Computed values

Q: What does LAK give for Cs2TaClBr5 (I4mm)?
A: The density of states within about 0.4 eV of the Fermi level is 0.790 states/eV per atom.

Q: What does hybrid DFT (HSE06) give for a neutral O monovacancy in Ba7BiSb2O2 (I4/mmm) (periodic cell with 24 atoms)?
A: The density of states within about 0.4 eV of the Fermi level is 0.565 states/eV per atom.

Task: estimate the hybrid DFT (HSE06) result for the (110) surface of Pb4CdS5 (I4) (19.4 Å film).
Answer: surface energy 0.20 J/m²

Q: What does r2SCAN+rVV10 give for Nb3MoS7Se (R3m)?
A: The density of states within about 0.4 eV of the Fermi level is 0.542 states/eV per atom.